## bare NiSi(010), in the setting Pnma, whose b is the shortest axis, reaction HfCl4 → HfCl3* + Cl* at a full inhibitor layer of butanethiol (bound by BuSH → C4H9S* + H*; 4.4 per nm²), 1.13 nm² cell, gas at 10 Pa
transition-state theory on r2SCAN+rVV10 results
remark: not checked against measurements; from a constrained structure, not a true saddle; the slab has a lower form; with estimated vibrations
log₁₀ of the Arrhenius prefactor for the surface reaction starting from the adsorbed state, in s⁻¹, at 250 °C: 11.6
log10 of the surface reaction rate constant relative to the adsorbed state, k in s⁻¹, T = 250 °C: 3.8

## bare W(110), reaction [C9H15N2]* + Hf(NMe2)4 → NMe2* + [C9H15N2]Hf(NMe2)3* (Hf(NMe2)4 = tetrakis(dimethylamido)hafnium) at a full inhibitor layer of 1,3-diisopropylimidazol-2-ylidene (bound by IiPr → C9H15N2* + ½ H2; 1.3 per nm²), 1.48 nm² cell, gas at 10 Pa
transition-state theory on r2SCAN+rVV10 results
remark: not checked against measurements; from a constrained structure, not a true saddle; with estimated vibrations
log₁₀ of the Arrhenius prefactor for the surface reaction starting from the adsorbed state, in s⁻¹, at 250 °C: 8.5
log10 of the surface reaction rate constant relative to the adsorbed state, k in s⁻¹, T = 250 °C: -19.7

## clean (100) surface of TiN, reaction [C6H13S]* + Ru(EtCp)2 → EtCp* + [C6H13S]Ru(EtCp) (Ru(EtCp)2 = bis(ethylcyclopentadienyl)ruthenium) at a full inhibitor layer of hexanethiol (bound by HexSH → C6H13S* + ½ H2; 5.6 per nm²), 1.78 nm² cell, gas at 10 Pa
transition-state theory on r2SCAN+rVV10 results
remark: not checked against measurements; a surface atom is drawn up, over an unknown barrier; from a constrained structure, not a true saddle; its electronic state is in doubt; with estimated vibrations
log₁₀ of the Arrhenius prefactor for the surface reaction starting from the adsorbed state, in s⁻¹, at 250 °C: 13.5
log10 of the surface reaction rate constant relative to the adsorbed state, k in s⁻¹, T = 250 °C: -88.0

## amorphous SiO$_2$ with 4.1 OH per 100 Å² of surface, reaction O-[C8H11O2Si]* + Hf(NMe2)4 → O-Hf(NMe2)3* + [C8H11O2Si]NMe2 (Hf(NMe2)4 = tetrakis(dimethylamido)hafnium) at a full inhibitor layer of trimethoxy(phenyl)silane (bound by SiPh(OMe)3 + H* → SiC8H11O2* + CH4O; 2.1 per nm²), 1.45 nm² cell, gas at 10 Pa
transition-state theory on r2SCAN+rVV10 results
remark: not checked against measurements; one patch of a glass that a learned potential made; the slab has a lower form; with estimated vibrations
log₁₀ of the Arrhenius prefactor for the surface reaction starting from the adsorbed state, in s⁻¹, at 250 °C: 8.4
log10 of the surface reaction rate constant relative to the adsorbed state, k in s⁻¹, T = 250 °C: -4.8

## amorphous Si$_3$N$_4$ with surface densities of 4.3 NH$_2$ and 4.3 NH per nm², reaction [C2H2N3]* + MoO2Cl2 → Cl* + [C2H2N3]MoO2Cl at a full inhibitor layer of 1,2,4-triazole (bound by triazole + NH2* → C2H2N3* + NH3; 3.4 per nm²), less one molecule per cell,, 1.16 nm² cell, gas at 10 Pa
transition-state theory on r2SCAN+rVV10 results
remark: not checked against measurements; its edge-sharing tetrahedra may be unusually reactive; one patch of a glass that a learned potential made; the slab has a lower form; with estimated vibrations
log₁₀ of the Arrhenius prefactor for the surface reaction starting from the adsorbed state, in s⁻¹, at 400 °C: 13.2
log10 of the surface reaction rate constant relative to the adsorbed state, k in s⁻¹, T = 400 °C: -8.4

## amorphous InGaZnO$_4$ with 6.9 OH per 100 Å² of surface, reaction O-H* + HfCl4 → O-HfCl3* + HCl at a full inhibitor layer of aniline (bound by aniline + OH* → C6H6N* + H2O; 4.3 per nm²), 1.16 nm² cell, gas at 10 Pa
transition-state theory on r2SCAN+rVV10 results
remark: not checked against measurements; from a constrained structure, not a true saddle; one patch of a glass that a learned potential made; the slab has a lower form; the top may be a constrained point on the way into the layer; with estimated vibrations
log₁₀ of the Arrhenius prefactor for the surface reaction starting from the adsorbed state, in s⁻¹, at 250 °C: 10.6
log10 of the surface reaction rate constant relative to the adsorbed state, k in s⁻¹, T = 250 °C: -2.8

## amorphous Al$_2$O$_3$ with 7.2 OH per 100 Å² of surface, reaction O-[C4H12NSi]* + Hf(NMe2)4 → O-Hf(NMe2)3* + [C4H12NSi]NMe2 (Hf(NMe2)4 = tetrakis(dimethylamido)hafnium) at a full inhibitor layer of bis(dimethylamino)dimethylsilane (bound by SiMe2(NMe2)2 + H* → SiC4H12N* + C2H7N; 1.8 per nm²), 1.11 nm² cell, gas at 10 Pa
transition-state theory on r2SCAN+rVV10 results
remark: not checked against measurements; from a constrained structure, not a true saddle; one patch of a glass that a learned potential made; the slab has a lower form; with estimated vibrations
log₁₀ of the Arrhenius prefactor for the surface reaction starting from the adsorbed state, in s⁻¹, at 250 °C: 8.2
log10 of the surface reaction rate constant relative to the adsorbed state, k in s⁻¹, T = 250 °C: -11.0

## Cu$_2$O(100) with bridging OH at an areal density of 5.6/nm², standing in for copper's native oxide, reaction O-H* + Ru(tmm)(CO)3 → O-Ru(CO)3(tmm·H)* (Ru(tmm)(CO)3 = tricarbonyl(trimethylenemethane)ruthenium) at a full inhibitor layer of acetic acid (bound by AcOH + OH* → C2H3O2* + H2O; 5.6 per nm²), less one molecule per cell,, 1.43 nm² cell, gas at 10 Pa
transition-state theory on r2SCAN+rVV10 results
remark: not checked against measurements; other bonds change too; with estimated vibrations
log₁₀ of the Arrhenius prefactor for the surface reaction starting from the adsorbed state, in s⁻¹, at 250 °C: 12.9
log10 of the surface reaction rate constant relative to the adsorbed state, k in s⁻¹, T = 250 °C: -3.9

## amorphous HfO$_2$ with 6.7 OH per 100 Å² of surface, reaction O-H* + HfCp(OMe)3 → O-Hf(OMe)3* + CpH (HfCp(OMe)3 = (cyclopentadienyl)trimethoxohafnium) at a full inhibitor layer of bis(dimethylamino)dimethylsilane (bound by SiMe2(NMe2)2 + H* → SiC4H12N* + C2H7N; 1.7 per nm²), 1.19 nm² cell, gas at 10 Pa
transition-state theory on r2SCAN+rVV10 results
remark: not checked against measurements; one patch of a glass that a learned potential made; with estimated vibrations
log₁₀ of the Arrhenius prefactor for the surface reaction starting from the adsorbed state, in s⁻¹, at 250 °C: 6.7
log10 of the surface reaction rate constant relative to the adsorbed state, k in s⁻¹, T = 250 °C: -1.6

## amorphous MoO$_3$ surface bearing 4.1 OH groups per square nanometer, a model of the native oxide on Mo metal, reaction Ru(acac)2(CO)2 → Ru(acac)2(CO)* + CO (Ru(acac)2(CO)2 = bis(acetylacetonato)dicarbonylruthenium), 1.46 nm² cell, gas at 10 Pa
transition-state theory on r2SCAN+rVV10 results
remark: this method missed its lab check on sticking probabilities; an upper limit; from a constrained structure, not a true saddle; its electronic state is in doubt; one patch of a glass that a learned potential made; with estimated vibrations
log₁₀ of the Arrhenius prefactor for the surface reaction starting from the adsorbed state, in s⁻¹, at 250 °C: 11.4
log10 of the surface reaction rate constant relative to the adsorbed state, k in s⁻¹, T = 250 °C: -7.7

## clean (0001) facet of Ru, reaction Ti(NMe2)4 → Ti(NMe2)3* + NMe2* (Ti(NMe2)4 = tetrakis(dimethylamido)titanium) at a full inhibitor layer of butanethiol (bound by BuSH → C4H9S* + ½ H2; 5.7 per nm²), 1.57 nm² cell, gas at 10 Pa
transition-state theory on r2SCAN+rVV10 results
remark: not checked against measurements; a surface atom is drawn up, over an unknown barrier; from a constrained structure, not a true saddle; the top may be a constrained point on the way into the layer; with estimated vibrations
log₁₀ of the Arrhenius prefactor for the surface reaction starting from the adsorbed state, in s⁻¹, at 250 °C: 8.1
log10 of the surface reaction rate constant relative to the adsorbed state, k in s⁻¹, T = 250 °C: -64.1

## clean (110) facet of Mo, reaction MoO2Cl2 → MoO2Cl2* (between the inhibitors) at a full inhibitor layer of 1-hexyne (bound by BuCCH → C6H9* + ½ H2; 5.9 per nm²), less one molecule per cell,, 1.54 nm² cell, gas at 10 Pa
transition-state theory on r2SCAN+rVV10 results
remark: not checked against measurements; from a constrained structure, not a true saddle; the top may be a constrained point on the way into the layer; with estimated vibrations
log₁₀ of the Arrhenius prefactor for the surface reaction starting from the adsorbed state, in s⁻¹, at 400 °C: 12.2
log10 of the surface reaction rate constant relative to the adsorbed state, k in s⁻¹, T = 400 °C: 7.7

## clean (111) facet of Cu, reaction Hhfac → C5HF6O2* + H* (by C-H scission; Hhfac = hexafluoroacetylacetone (enol)), 0.88 nm² cell, gas at 10 Pa
transition-state theory on r2SCAN+rVV10 results
remark: this method missed its lab check on sticking probabilities; with estimated vibrations
log₁₀ of the Arrhenius prefactor for the surface reaction starting from the adsorbed state, in s⁻¹, at 250 °C: 14.1
log10 of the surface reaction rate constant relative to the adsorbed state, k in s⁻¹, T = 250 °C: 0.1

## Si$_{0.5}$Ge$_{0.5}$(100)-(2×1):H (1 H per dimer atom), reaction Si-H* + SiH4 → Si-SiH3* + H2, 1.22 nm² cell, gas at 10 Pa
transition-state theory on r2SCAN+rVV10 results
remark: this method missed its lab check on sticking probabilities; one random arrangement of the alloy; other bonds change too; with estimated vibrations
log₁₀ of the Arrhenius prefactor for the surface reaction starting from the adsorbed state, in s⁻¹, at 250 °C: 12.1
log10 of the surface reaction rate constant relative to the adsorbed state, k in s⁻¹, T = 250 °C: -9.9

## hydroxylated monoclinic ZrO2(-111), with 4.5 bridging OH per nm², carrying the product of Mo(CO)6 → Mo(CO)5* + CO, reaction Mo(CO)5* + H2 → Mo(CO)4(H2)* + CO, 1.33 nm² cell, gas at 10 Pa
transition-state theory on r2SCAN+rVV10 results
remark: not checked against measurements; the ligand could probably leave far faster unaided
log₁₀ of the Arrhenius prefactor for the surface reaction starting from the adsorbed state, in s⁻¹, at 250 °C: 14.3
log10 of the surface reaction rate constant relative to the adsorbed state, k in s⁻¹, T = 250 °C: 3.1

## amorphous WO3 with 4.1 OH per nm² (a model of tungsten's native oxide), reaction H2 → H* + H*, 1.46 nm² cell, gas at 10 Pa
transition-state theory on r2SCAN+rVV10 results
remark: this method missed its lab check on barriers; one patch of a glass that a learned potential made; with estimated vibrations
log₁₀ of the Arrhenius prefactor for the surface reaction starting from the adsorbed state, in s⁻¹, at 250 °C: 12.3
log10 of the surface reaction rate constant relative to the adsorbed state, k in s⁻¹, T = 250 °C: -4.2

## amorphous TiO2 with 4.1 OH per nm², reaction MoCl5 → MoCl4* + Cl* at a full inhibitor layer of bis(dimethylamino)dimethylsilane (bound by SiMe2(NMe2)2 + H* → SiC4H12N* + C2H7N; 2.0 per nm²), less one molecule per cell,, 1.46 nm² cell, gas at 10 Pa
transition-state theory on r2SCAN+rVV10 results
remark: not checked against measurements; from a constrained structure, not a true saddle; one patch of a glass that a learned potential made; with estimated vibrations
log₁₀ of the Arrhenius prefactor for the surface reaction starting from the adsorbed state, in s⁻¹, at 400 °C: 12.4
log10 of the surface reaction rate constant relative to the adsorbed state, k in s⁻¹, T = 400 °C: 8.2